single H2O molecule on freestanding single-layer 1H-MoS2 with a one-ring pore removing three Mo and three S columns, at the saddle point for passage through the sheet
functional: r²SCAN+rVV10
remark: the gas bonds to the opening on its way, and may stay there; the molecule can also react with the sheet
harmonic wavenumber of the guest with the sheet held still (highest mode): 3646 cm-1
harmonic wavenumber of the guest with the sheet held still (2nd highest mode): 3529 cm-1
harmonic wavenumber of the guest with the sheet held still (3rd highest mode): 1481 cm-1
harmonic wavenumber of the guest with the sheet held still (4th highest mode): 645 cm-1
harmonic wavenumber of the guest with the sheet held still (5th highest mode): 396 cm-1
harmonic wavenumber of the guest with the sheet held still (6th highest mode): 353 cm-1

single fluorine atom on a pristine suspended graphene membrane, where the atom lands
functional: r²SCAN+rVV10
harmonic wavenumber of the guest with the sheet held still (highest mode): 449 cm-1
harmonic wavenumber of the guest with the sheet held still (2nd highest mode): 231 cm-1
harmonic wavenumber of the guest with the sheet held still (3rd highest mode): 226 cm-1

one Si atom on free-standing graphene with a divacancy rebuilt as three pentagons and three heptagons, where the atom lands
functional: r²SCAN+rVV10
harmonic wavenumber of the guest with the sheet held still (highest mode): 425 cm-1
harmonic wavenumber of the guest with the sheet held still (2nd highest mode): 179 cm-1
harmonic wavenumber of the guest with the sheet held still (3rd highest mode): 179 cm-1